Calculated properties

Ba<sub>2</sub>Ta<sub>2</sub>O<sub>7</sub> in Cmcm, 20 GPa by PBEsol => volume 12.5 Å³/atom